Calculated properties

Calculations on an In atom (bonded to 6 O; 2.97 Å from the defect) at interstitial H (charge +1; as a hydroxyl; nearest metals Zn at 2.5 Å, In at 2.6 Å, Ga at 3.0 Å, In at 3.0 Å and In at 3.2 Å) in amorphous InGaZnO4 with r2SCAN (remark: not checked against measurements; a learned potential made the glass; includes a lasting rearrangement of the glass; without the cell's charged background, about 0.2 eV higher per unit of positive charge; with the core hole its sign may differ) yield an initial-state ΔBE(In 1s) vs. the In mean in the defect-free film of 0.00 eV and a change in the atom's initial-state In 1s binding energy on introducing the defect of -0.14 eV.